{"formula": "Sr8PtSi2O14", "sg": "#5", "xc": "DFT (r2SCAN)", "elastic stiffness constant C44 [GPa]": 26.6, "elastic stiffness constant C55 [GPa]": 43.7, "elastic stiffness constant C66 [GPa]": 55.6, "elastic stiffness constant C15 [GPa]": 16.3, "elastic stiffness constant C25 [GPa]": 6.8, "elastic stiffness constant C35 [GPa]": -13.9}
{"formula": "Pd5AlSb", "sg": "#123", "xc": "DFT (r2SCAN)", "elastic stiffness constant C11 [GPa]": 211, "elastic stiffness constant C12 [GPa]": 121, "elastic stiffness constant C13 [GPa]": 137, "elastic stiffness constant C33 [GPa]": 212, "elastic stiffness constant C44 [GPa]": 85.6, "elastic stiffness constant C66 [GPa]": 73.5}
{"formula": "SrCa2Zn", "sg": "#99", "xc": "DFT (r2SCAN)", "elastic stiffness constant C11 [GPa]": 42.6, "elastic stiffness constant C12 [GPa]": 7.9, "elastic stiffness constant C13 [GPa]": 13.9, "elastic stiffness constant C33 [GPa]": 33.5, "elastic stiffness constant C44 [GPa]": 14.8, "elastic stiffness constant C66 [GPa]": 12.9}
{"formula": "Hf2Mn3Ni", "sg": "R-3m", "xc": "DFT (r2SCAN)", "elastic stiffness constant C11 [GPa]": 241, "elastic stiffness constant C12 [GPa]": 50.1, "elastic stiffness constant C13 [GPa]": 49.2, "elastic stiffness constant C33 [GPa]": 242, "elastic stiffness constant C44 [GPa]": 89.8, "elastic stiffness constant C14 [GPa]": 14.5}